Crystal, Symmetry, System, Theory, Remark, Result
Hg4SeS3, Pmm2, -, PET-OMat-S (machine-learned potential), -, E_f -0.14 eV per atom
SrCaCu₂O₄, I4/mmm, "point defect Au_Cu, 25% Au", GGA-PBE, doubtful, mean dopant–neighbour distance over the 4 closest atoms 2.058 Å
Mg₃Zn₄O₇, R3m, "point defect Mg_Zn× (site 4 of 4), 42-atom cell, from the pure elements", vdW-DF-cx, doubtful: it includes the strain energy of another functional's geometry, defect formation enthalpy ΔH_f -2.34 eV
(010) In₃P₂Sb surface, Imm2, 12.9 Å film, AM05, -, calculated minimum direct energy gap 0.621 eV
CsI₃, Pnma, "point defect Te_I (4-fold site), 8.33% Te", GGA-PBE, -, cell parameter a 10.95 Å; unit cell dimension b 7.263 Å; unit-cell edge length c 10.86 Å; mean dopant–neighbour distance over the 2 closest atoms 2.928 Å; ΔV_atom/V_atom 0.605 %
YScP₂O₈, I4̄m2, -, SevenNet-0 (machine-learned potential), -, E_f -2.99 eV per atom
SiGe₅C₆, P31m, -, rVV10, -, calculated band gap E_g 0.73 eV
(112̄0) AlYO₃ surface, P3m1, 6.6 Å film, HSE06@PBE, -, ionization energy 6.45 eV